Calculated properties

PBEsol gives intermetallic SrMg2InZn (space group No. 107) a C33 of 60.09 GPa, a C44 of 27.48 GPa, an intraband plasma frequency ω_p (isotropic average) of 5.974 eV, a Drude ħω_p (ab-plane component) of 6.045 eV, a c-axis Drude plasma frequency of 5.830 eV and a directionally averaged resistivity–mean free path product of 10.73 10⁻¹⁶ Ω m².
PBEsol predicts that Zr2PdNiCu2In2 (space group P-4m2) has a C33 of 179.1 GPa, a C44 of 79.26 GPa, a VRH Poisson's ratio of 0.342, an aggregate compressional wave velocity V_P of 4.863 km/s, a transverse elastic wave velocity in the polycrystal of 2.385 km/s and an elastic Debye temperature θ_D of 315.7 K.
optB88-vdW predicts that W2GeC (space group No. 194) has a C33 of 306.4 GPa, a C44 of 91.36 GPa, a VRH Poisson's ratio of 0.360, an aggregate compressional wave velocity V_P of 4.775 km/s, a transverse elastic wave velocity in the polycrystal of 2.235 km/s and an elastic Debye temperature θ_D of 313.7 K.
WC gives GaAlBAs3 (space group P3m1) a C33 of 196.5 GPa, a C44 of 42.75 GPa, a VRH Poisson's ratio of 0.254, a Vickers hardness (empirical model) of 7.381 GPa, an aggregate compressional wave velocity V_P of 5.654 km/s and a transverse elastic wave velocity in the polycrystal of 3.246 km/s.
PBEsol gives NaCaLaH6 (sodium calcium lanthanum hydride) (space group No. 143) a C33 of 116.2 GPa, a C44 of 35.83 GPa, a VRH Poisson's ratio of 0.218, an aggregate compressional wave velocity V_P of 5.093 km/s, a transverse elastic wave velocity in the polycrystal of 3.059 km/s and an elastic Debye temperature θ_D of 437.2 K.
PBEsol gives AgCd2GaSe4 (silver cadmium gallium selenide) (space group No. 121) a C33 of 66.99 GPa, a C44 of 23.41 GPa, a frequency of the highest optical mode at Γ in the computed cell of 233.6 1/cm, a VRH Poisson's ratio of 0.362, an aggregate compressional wave velocity V_P of 3.709 km/s and a transverse elastic wave velocity in the polycrystal of 1.725 km/s.
PBEsol gives CuAlBr4 (space group I-4) a C33 of 21.66 GPa, a C44 of 11.50 GPa, a VRH Poisson's ratio of 0.191, an aggregate compressional wave velocity V_P of 2.154 km/s, a transverse elastic wave velocity in the polycrystal of 1.332 km/s and an elastic Debye temperature θ_D of 142.9 K.
PBEsol predicts that Ta2VSi2 (tantalum vanadium silicide) (space group No. 127) has a C33 of 320.5 GPa, a C44 of 164.0 GPa, a VRH Poisson's ratio of 0.250, an aggregate compressional wave velocity V_P of 6.070 km/s, a transverse elastic wave velocity in the polycrystal of 3.505 km/s and an elastic Debye temperature θ_D of 473.5 K.
HSE06 gives intermetallic BaNi3Ga2 (space group No. 191) a C33 of 166.7 GPa, a C44 of 46.80 GPa, a VRH Poisson's ratio of 0.319, an aggregate compressional wave velocity V_P of 4.380 km/s, a transverse elastic wave velocity in the polycrystal of 2.260 km/s and an elastic Debye temperature θ_D of 294.9 K.
HSE06 predicts that Li2Pd3Zn (space group P4/mmm) has a C33 of 139.5 GPa, a C44 of 56.97 GPa, a VRH Poisson's ratio of 0.279, an aggregate compressional wave velocity V_P of 4.343 km/s, a transverse elastic wave velocity in the polycrystal of 2.405 km/s and an elastic Debye temperature θ_D of 335.1 K.
rVV10 predicts that CaTc2O8 (calcium technetium oxide) (space group No. 164) has a C33 of 16.99 GPa, a C44 of 22.46 GPa and a VRH Poisson's ratio of 0.242.
PBEsol predicts that Zr3Hf2NbN6 (zirconium hafnium niobium nitride) (space group No. 156) has a C33 of 434.9 GPa, a C44 of 208.3 GPa, a VRH Poisson's ratio of 0.262, an aggregate compressional wave velocity V_P of 7.121 km/s, a transverse elastic wave velocity in the polycrystal of 4.042 km/s and an elastic Debye temperature θ_D of 593.7 K.
PBEsol gives MoW2N3 (molybdenum tungsten nitride) (space group No. 155) a C33 of 757.6 GPa, a C44 of 125.7 GPa, a VRH Poisson's ratio of 0.303, an aggregate compressional wave velocity V_P of 6.747 km/s, a transverse elastic wave velocity in the polycrystal of 3.584 km/s and an elastic Debye temperature θ_D of 553.4 K.
PBEsol predicts that Ta5VCN5 (space group P3m1) has a C33 of 856.6 GPa, a C44 of 222.3 GPa, a VRH Poisson's ratio of 0.222, an aggregate compressional wave velocity V_P of 6.909 km/s, a transverse elastic wave velocity in the polycrystal of 4.131 km/s and an elastic Debye temperature θ_D of 623.6 K.
PBEsol predicts that Pd3Si2 (palladium silicide) (space group No. 164) has a C33 of 205.8 GPa, a C44 of 28.22 GPa, an intraband plasma frequency ω_p (isotropic average) of 6.705 eV, a Drude ħω_p (ab-plane component) of 6.763 eV, a c-axis Drude plasma frequency of 6.587 eV and a directionally averaged resistivity–mean free path product of 8.106 10⁻¹⁶ Ω m².
PBEsol predicts that WTiRu6 (space group P-6m2) has a C33 of 532.1 GPa, a C44 of 130.3 GPa, a VRH Poisson's ratio of 0.319, an aggregate compressional wave velocity V_P of 6.144 km/s, a transverse elastic wave velocity in the polycrystal of 3.168 km/s and an elastic Debye temperature θ_D of 439.9 K.
PBEsol predicts that intermetallic Ti3MoGa2 (space group No. 123) has a C33 of 199.8 GPa, a C44 of 65.50 GPa, an intraband plasma frequency ω_p (isotropic average) of 2.300 eV, a Drude ħω_p (ab-plane component) of 2.510 eV, a directionally averaged resistivity–mean free path product of 24.32 10⁻¹⁶ Ω m² and a (ρλ)_ab of 19.95 10⁻¹⁶ Ω m².
PBEsol predicts that LaPtSbO6 (space group No. 149) has a C33 of 165.8 GPa, a C44 of 59.59 GPa, a VRH Poisson's ratio of 0.342, an aggregate compressional wave velocity V_P of 5.422 km/s, a transverse elastic wave velocity in the polycrystal of 2.658 km/s and an elastic Debye temperature θ_D of 370.3 K.
PBEsol predicts that SnCSi (space group No. 164) has a C33 of 240.2 GPa, a C44 of 51.05 GPa, a VRH Poisson's ratio of 0.261, an aggregate compressional wave velocity V_P of 6.058 km/s, a transverse elastic wave velocity in the polycrystal of 3.447 km/s and an elastic Debye temperature θ_D of 441.6 K.
HSE06 gives intermetallic Zr2PdAu3 (space group No. 99) a C33 of 316.1 GPa, a C44 of 68.65 GPa and a VRH Poisson's ratio of 0.329.
vdW-DF-cx gives Li2IBr (space group I-42d) a C33 of 20.93 GPa, a C44 of 7.01 GPa, a frequency of the highest optical mode at Γ in the computed cell of 378.2 1/cm, a VRH Poisson's ratio of 0.375, an aggregate compressional wave velocity V_P of 2.737 km/s and a transverse elastic wave velocity in the polycrystal of 1.224 km/s.
PBEsol gives GaSbTeO6 (space group No. 149) a C33 of 36.51 GPa, a C44 of 12.65 GPa, a VRH Poisson's ratio of 0.311, an aggregate compressional wave velocity V_P of 4.217 km/s, a transverse elastic wave velocity in the polycrystal of 2.207 km/s and an elastic Debye temperature θ_D of 298.7 K.
PBEsol gives ordered KMgP0.5Sb0.5 (space group No. 99) a C33 of 40.43 GPa, a C44 of 13.27 GPa, a VRH Poisson's ratio of 0.227, an aggregate compressional wave velocity V_P of 4.293 km/s, a transverse elastic wave velocity in the polycrystal of 2.550 km/s and an elastic Debye temperature θ_D of 277.3 K.
r²SCAN gives LaV2Si2C (space group P4/mmm) a C33 of 259.5 GPa, a C44 of 113.5 GPa, a VRH Poisson's ratio of 0.206, an aggregate compressional wave velocity V_P of 7.421 km/s, a transverse elastic wave velocity in the polycrystal of 4.518 km/s and an elastic Debye temperature θ_D of 596.6 K.
PBEsol predicts that Ga3Al3Sb4As2 (space group No. 156) has a C33 of 115.3 GPa, a C44 of 29.02 GPa, a VRH Poisson's ratio of 0.260, a Vickers hardness (empirical model) of 4.988 GPa, an aggregate compressional wave velocity V_P of 4.603 km/s and a transverse elastic wave velocity in the polycrystal of 2.622 km/s.
PBEsol predicts that Ni5SiP (space group No. 123) has a C33 of 317.1 GPa, a C44 of 115.2 GPa, a VRH Poisson's ratio of 0.328, an aggregate compressional wave velocity V_P of 6.698 km/s, a transverse elastic wave velocity in the polycrystal of 3.389 km/s and an elastic Debye temperature θ_D of 510.9 K.
LDA gives BiGeSbSe4 (space group No. 160) a C33 of 61.65 GPa, a C44 of 40.59 GPa and a VRH Poisson's ratio of 0.233.
PBEsol gives Ag2CuSbSe4 (space group I-42m) a C33 of 75.45 GPa, a C44 of 20.99 GPa, a VRH Poisson's ratio of 0.392, an aggregate compressional wave velocity V_P of 3.619 km/s, a transverse elastic wave velocity in the polycrystal of 1.523 km/s and an elastic Debye temperature θ_D of 175.3 K.
HSE06 gives Sr4SbAs (space group P4/mmm) a C33 of 70.42 GPa, a C44 of 12.39 GPa, a VRH Poisson's ratio of 0.265, an aggregate compressional wave velocity V_P of 3.687 km/s, a transverse elastic wave velocity in the polycrystal of 2.085 km/s and an elastic Debye temperature θ_D of 207.1 K.
PBEsol predicts that Hf4ZnAlN2 (hafnium zinc aluminum nitride) (space group No. 187) has a C33 of 257.7 GPa, a C44 of 114.7 GPa, a VRH Poisson's ratio of 0.229, an aggregate compressional wave velocity V_P of 5.166 km/s, a transverse elastic wave velocity in the polycrystal of 3.062 km/s and an elastic Debye temperature θ_D of 406.6 K.
PBEsol predicts that Ba2P (barium phosphide) (space group No. 139) has a C33 of 84.26 GPa, a C44 of 11.12 GPa, a VRH Poisson's ratio of 0.267, an aggregate compressional wave velocity V_P of 3.290 km/s, a transverse elastic wave velocity in the polycrystal of 1.854 km/s and an elastic Debye temperature θ_D of 190.2 K.
PBEsol gives Pt4GaGe (platinum gallium germanide) (space group No. 123) a C33 of 319.2 GPa, a C44 of 61.23 GPa, an intraband plasma frequency ω_p (isotropic average) of 5.848 eV, a Drude ħω_p (ab-plane component) of 5.850 eV, a c-axis Drude plasma frequency of 5.843 eV and a directionally averaged resistivity–mean free path product of 17.78 10⁻¹⁶ Ω m².